DFT results

1. reactant complex of the gas-phase ligand exchange MoOCl3 + Al(N(CH3)2)3 → MoO(N(CH3)2)Cl2 + Al(N(CH3)2)2Cl, doublet: ωB97X-D3(BJ) molybdenum–chlorine distance for the bond that the reaction cleaves 2.31 Å, MBO(Mo–Cl) for the bond broken during the reaction 1.10, aluminum–nitrogen distance for the bond that the reaction cleaves 1.88 Å, MBO(Al–N) for the bond broken during the reaction 0.71, Mo–N distance (bond formed in the reaction) 2.32 Å, Mayer bond order for the molybdenum–nitrogen bond established in the course of the reaction 0.49
2. product complex (PC) for the ligand exchange MoO(CH3)Cl3(g) + Al(CH3)3(g) → MoO(CH3)2Cl2(g) + Al(CH3)2Cl(g), singlet: ωB97X-D3(BJ) molybdenum–chlorine distance for the bond that the reaction cleaves 2.78 Å, MBO(Mo–Cl) for the bond broken during the reaction 0.41, aluminum–carbon distance for the bond that the reaction cleaves 3.80 Å, MBO(Al–C) for the bond broken during the reaction 0.00, Mo–C distance (bond formed in the reaction) 2.18 Å, Mayer bond order for the molybdenum–carbon bond established in the course of the reaction 1.04
3. the transition state of the gas-phase insertion MoCp2Cl2 + SiCl2 → Mo(SiCl3)Cp2Cl, singlet path: ωB97X-D3(BJ) (remark: spin-contaminated) distance between the Mo and Cl atoms of the bond being broken 2.97 Å, Mayer bond order of the breaking Mo–Cl bond 0.33, bond-forming Mo···Si distance 3.22 Å, BO_Mayer(Mo–Si) of the forming bond 0.37, bond-forming Si···Cl distance 2.17 Å, BO_Mayer(Si–Cl) of the forming bond 0.90
4. the reactant complex of the gas-phase insertion MoCl4 + SiHCl → Mo(SiHCl2)Cl3, triplet: ωB97X-D3(BJ) molybdenum–chlorine distance for the bond that the reaction cleaves 2.33 Å, MBO(Mo–Cl) for the bond broken during the reaction 0.75, Mo–Si distance (bond formed in the reaction) 3.06 Å, Mayer bond order for the molybdenum–silicon bond established in the course of the reaction 0.25, Si–Cl distance (bond formed in the reaction) 2.38 Å, Mayer bond order for the silicon–chlorine bond established in the course of the reaction 0.57
5. gas-phase reaction MoCl5 + SiH3OH → Mo(OSiH3)Cl4 + HCl, second reactant: a molecular model of a lone silanol, in its smallest model; surface modeled: silica: ωB97X-D3(BJ) d(Mo-Cl) for the reacting bond of reactant 1 2.28 Å, Mayer bond order of the first reactant's reacting molybdenum–chlorine bond 1.13, Mo Hirshfeld charge (first reactant) 0.65 e, separation between the H and O atoms of the second reactant's reacting bond 0.96 Å, Mayer bond order in reactant 2 of the H–O bond involved in the reaction 0.94
6. the transition state of the gas-phase protolysis MoCl4F + HF → MoCl3F2 + HCl, doublet path: ωB97X-D3(BJ) distance between the Mo and Cl atoms of the bond being broken 2.60 Å, Mayer bond order of the breaking Mo–Cl bond 0.57, distance between the H and F atoms of the bond being broken 1.28 Å, Mayer bond order of the breaking H–F bond 0.31, bond-forming Mo···F distance 2.06 Å, BO_Mayer(Mo–F) of the forming bond 0.50